DFT results

* InGaZnO4 with an amorphous structure, O atom (bonded to 2 In and 1 Ga; 3.68 Å from the defect) at an O vacancy holding two H (charge +2; as one H on metal and a hydroxyl; the missing O was bonded to 2 In, 1 Ga and 1 Zn; nearest metals Ga at 2.0 Å, In at 2.2 Å, Zn at 2.5 Å, In at 2.5 Å and Zn at 3.2 Å): r2SCAN (remark: such values missed their lab check; a learned potential made the glass) quadrupole coupling C_Q of ¹⁷O 4.60 MHz, field-gradient asymmetry η 0.49
* amorphous In-Zn-O with In:Zn = 1:3, O atom (bonded to 1 In and 3 Zn at 1.92 to 2.16 Å), pristine structure from quench run 2: r2SCAN (remark: such values missed their lab check; a learned potential made the glass) quadrupole coupling C_Q of ¹⁷O -1.00 MHz, field-gradient asymmetry η 0.81
* amorphous multicomponent oxide with In, Ga and Zn cations in a mole ratio of 1:2:1, O atom (bonded to 1 In and 2 Ga; 3.74 Å from the defect) at an O vacancy (charge +2; the missing O was bonded to 1 In and 2 Ga; nearest metals Ga at 2.0 Å, In at 2.4 Å, Ga at 2.6 Å, Zn at 2.6 Å and In at 3.2 Å): LAK on r2SCAN geometries (remark: such values missed their lab check; a learned potential made the glass; includes a lasting rearrangement of the glass) quadrupole coupling C_Q of ¹⁷O 5.60 MHz
* amorphous Ga-Zn oxide (Ga:Zn = 1:1), O atom (bonded to 3 Ga and 1 Zn at 1.96 to 2.09 Å), defect-free, quenched sample 2: LAK on r2SCAN geometries (remark: such values missed their lab check; a learned potential made the glass) quadrupole coupling C_Q of ¹⁷O 2.14 MHz
* amorphous In-Ga-O with In:Ga = 1:1, O atom (bonded to 1 In and 2 Ga at 1.81 to 2.32 Å), pristine structure from quench run 2: r2SCAN with semicore states (remark: such values missed their lab check; a learned potential made the glass) quadrupole coupling C_Q of ¹⁷O -3.86 MHz
* amorphous In-Ga-Zn oxide (In:Ga:Zn = 2:2:1), O atom (bonded to 2 In, 1 Ga and 1 Zn at 1.88 to 2.36 Å), defect-free, quenched sample 2: LAK on r2SCAN geometries (remark: such values missed their lab check; a learned potential made the glass) quadrupole coupling C_Q of ¹⁷O -2.36 MHz
* Ga2O3 with an amorphous structure, O atom (bonded to 3 Ga; 3.38 Å from the defect) at an O vacancy (charge 0; the missing O was bonded to 4 Ga; nearest metals Ga at 1.5 Å, Ga at 1.8 Å, Ga at 2.3 Å, Ga at 2.3 Å and Ga at 3.4 Å): LAK on r2SCAN geometries (remark: such values missed their lab check; a learned potential made the glass) quadrupole coupling C_Q of ¹⁷O 5.19 MHz
* amorphous multicomponent oxide with In, Ga and Zn cations in a mole ratio of 2:1:1, O atom (bonded to 2 In and 1 Zn; to 3 In and 1 Zn without the defect; 3.43 Å from the defect) at interstitial H (charge -1; as a hydroxyl; nearest metals Ga at 2.4 Å, In at 2.5 Å, In at 2.6 Å, Zn at 2.7 Å and In at 3.0 Å): HSE06 on r2SCAN geometries (remark: such values missed their lab check; a learned potential made the glass; it may ionize in a larger cell; metals trap two of the electrons, and in HSE06 such forms are almost never as stable as charge +1) quadrupole coupling C_Q of ¹⁷O -3.35 MHz
* amorphous multicomponent oxide with In, Ga and Zn cations in a mole ratio of 3:1:1, O atom (bonded to 2 In, 1 Ga and 1 Zn; 4.00 Å from the defect) at interstitial H (charge -1; as a hydroxyl; nearest metals In at 2.4 Å, In at 2.5 Å, In at 2.9 Å, Ga at 2.9 Å and Ga at 3.3 Å): HSE06 on r2SCAN geometries (remark: such values missed their lab check; a learned potential made the glass; metals trap two of the electrons, and in HSE06 such forms are almost never as stable as charge +1) quadrupole coupling C_Q of ¹⁷O 2.53 MHz
* amorphous multicomponent oxide with In, Ga and Zn cations in a mole ratio of 1:3:6, O atom (neighbours Zn at 1.90 Å (which has 3 O), Zn at 1.96 Å (4 O), Zn at 1.97 Å (4 O), Zn at 2.00 Å (4 O); 2.68 Å from the defect) at an O vacancy (charge +2; the missing O was bonded to 1 In and 2 Zn; nearest metals In at 2.1 Å, Zn at 2.3 Å, Zn at 3.0 Å, Ga at 3.3 Å and Zn at 3.4 Å): LAK on r2SCAN geometries (remark: such values missed their lab check; a learned potential made the glass; the sign means little, as η is near 1) quadrupole coupling C_Q of ¹⁷O 1.90 MHz, field-gradient asymmetry η 0.83
* In2O3 with an amorphous structure, O atom (bonded to 4 In; 3.08 Å from the defect) at interstitial H (charge -1; as H on metal; nearest metals In at 1.8 Å, In at 2.2 Å, In at 2.8 Å, In at 3.4 Å and In at 3.5 Å): LAK on r2SCAN geometries (remark: such values missed their lab check; a learned potential made the glass; usually not the lowest form at this charge) quadrupole coupling C_Q of ¹⁷O 1.42 MHz
* amorphous In-Ga-Zn oxide (In:Ga:Zn = 10:1:1), O atom (bonded to 3 In; 2.97 Å from the defect) at an O vacancy holding one H (charge +1; as H on metal; the missing O was bonded to 4 In; nearest metals In at 2.2 Å, In at 2.2 Å, In at 2.5 Å, In at 3.1 Å and Zn at 3.4 Å): LAK on r2SCAN geometries (remark: such values missed their lab check; a learned potential made the glass) quadrupole coupling C_Q of ¹⁷O 4.46 MHz